* monoclinic Nb6C5 in C2/m, dilute Zr impurity: DFT (r2SCAN) solution energy of Zr relative to its pure element -1.99 eV, ΔH_sol(Zr) at saturation -0.07 eV, volume change per Zr solute atom 3.0 Å3
* MAX-phase niobium gallium carbide, dilute Zr impurity: DFT (r2SCAN) solution energy of Zr relative to its pure element -1.27 eV, ΔH_sol(Zr) at saturation 0.18 eV, volume change per Zr solute atom 5.6 Å3
* V6Fe7 in R-3m, dilute Zr impurity: DFT (r2SCAN) solution energy of Zr relative to its pure element -0.47 eV, ΔH_sol(Zr) at saturation -0.19 eV, volume change per Zr solute atom 8.5 Å3
* ditungsten carbide in P-31m, dilute Zr impurity: DFT (r2SCAN) solution energy of Zr relative to its pure element -1.34 eV, ΔH_sol(Zr) at saturation 0.31 eV, volume change per Zr solute atom 4.7 Å3
* hexagonal titanium diboride, dilute Zr impurity: DFT (r2SCAN) solution energy of Zr relative to its pure element -2.62 eV, ΔH_sol(Zr) at saturation 0.57 eV, volume change per Zr solute atom 5.8 Å3
* Fe3Co4Ge2 in P-3m1, dilute Zr impurity: DFT (r2SCAN) solution energy of Zr relative to its pure element -0.25 eV, ΔH_sol(Zr) at saturation 1.71 eV, volume change per Zr solute atom 9.8 Å3
* ditungsten nitride in P63/mmc, dilute Zr impurity: DFT (r2SCAN) solution energy of Zr relative to its pure element -0.67 eV, ΔH_sol(Zr) at saturation 2.28 eV, volume change per Zr solute atom 4.9 Å3